Calculated properties

With DFT-LDA, we obtain for Sc₄InBiN₂ (space group No. 187) a DOS near EF (about ±0.4 eV) of 0.497 states/eV per atom.

Calculations on a sheet of Hf3Zr2S4Se6 (space group Cm) (1 layer) with r²SCAN+D3(BJ) yield a cleavage energy of 0.3 J/m².

With DFT (PBEsol), we obtain for the (100) surface of CaScSe2 (space group P4/nmm) (6.0 Å film) a surface energy γ of 0.9 J/m².

With r2SCAN meta-GGA, we obtain for Hf₂Se₃ (space group No. 15) an E_f of -1.4 eV/atom.

Calculations on Au₂Cu₈Ge (space group No. 12) with DFT (PBEsol) yield an E_f of 0.0 eV/atom.

With HSE06 hybrid DFT, we obtain for a (010) slab of NaLiZnSe₂ (space group No. 12) (8.1-Å-thick slab) an IP of 5.4 eV.

With HSE06 hybrid DFT, we obtain for Mo(Hf) in Hf₆Zr₂N (space group No. 225) (1 out of 24) a DOS near EF (about ±0.4 eV) of 0.800 states/eV per atom.

With rVV10, we obtain for PtNb₂Te₆ (space group No. 12) a DOS near EF (about ±0.4 eV) of 0.344 states/eV per atom, a Hill shear modulus of 14.73 GPa, a polycrystalline Young's modulus (Hill) of 38.61 GPa and a Poisson's ratio (Voigt–Reuss–Hill average) of 0.311.

Calculations on ZnTe (space group No. 216) with revM06 yield a theoretical widest gap in the density of states around EF of 3.738 eV and a theoretical HOMO-LUMO energy gap ΔEHL of 3.738 eV. Experiment gives ZnTe (F-43m) a band gap of 2.3 eV (300 K).

Calculations on YbNiAl (space group P-62m) with r2SCAN meta-GGA yield a theoretical energy band gap of 0.0 eV.

With DFT (PBEsol), we obtain for neutral v(Al) (site 1 of 2) in AlGaN₂ (space group No. 156) (32-atom supercell) a highest spin moment of any atom of 0.404 Bohr magnetons.

With r2SCAN meta-GGA, we obtain for Co(Ni) (site 1 of 3) in Ni₃Cu (space group No. 25) (1 out of 24) a DOS near EF (about ±0.4 eV) of 1.092 states/eV per atom, a spin polarization near EF of -70.28 %, a net spin magnetic moment per cell of 16.52 Bohr magnetons and a highest spin moment of any atom of 2.069 Bohr magnetons.

With r²SCAN+rVV10, we obtain for the (10-10) surface of LiInSe2 (space group R-3m) (11.2 Å film) a surface energy γ of 1.0 J/m².

Calculations on S(Cl) in Sr₂HFCl₂ (space group No. 115) (1 out of 16) with r2SCAN meta-GGA (remark: doubtful: two programs disagree under PBEsol) yield a highest spin moment of any atom of 0.677 Bohr magnetons.

Calculations on Ca₂LaInS₄ (space group No. 10) with MACE-MPA-0+D3(BJ) (machine-learned potential) yield a ΘD (elastic) of 289.0 K.

Calculations on a neutral In vacancy (site 3 of 4) in In4GaAl2As7 (space group R3m) (42-atom cell) with HSE06 hybrid DFT yield a theoretical HOMO-LUMO energy gap ΔEHL of 0.000 eV, a net spin magnetic moment per cell of 1 Bohr magnetons and a highest spin moment of any atom of 0.140 Bohr magnetons.

With DFT (PBEsol), we obtain for SrCa₃Ru₂Ga₂ (space group No. 8) a mean atomic volume of 29 Å³ per atom.

Calculations on Co₃Cu (space group No. 156) with DFT (PBEsol) yield an E_f of 0.1 eV/atom.

Calculations on Hf2TaMoNb2 (space group Imma) with DFT-LDA yield a DOS near EF (about ±0.4 eV) of 1.318 states/eV per atom.

Calculations on Cu(Cr) in CrSnO₂ (space group No. 194) (1 out of 8) with r²SCAN+rVV10 yield a highest spin moment of any atom of 2.619 Bohr magnetons.

With DFT (PBEsol), we obtain for a (010) slab of LaCuO₃ (space group No. 40) (19.0-Å-thick slab) an IP of 4.7 eV.

Calculations on a (001) thin film of Au₂Ag₈Zn (thickness t ≈ 12 Å (ordered-cell indices)) with HSE06 hybrid DFT yield a DOS near EF (about ±0.2 eV) of 0.229 states/eV per atom.

With HSE06 hybrid DFT, we obtain for Pb(In) (next to 3 Cu, 6 In and 2 Ni) in NiCuIn₃ (space group No. 156) (1 out of 18) a substitution energy of 0.8 eV.

With r2SCAN meta-GGA, we obtain for neutral Va(V) in V₂TaNb₂C₅ (space group No. 12) (30-atom supercell, elemental reference states) a ΔEf of 4.3 eV.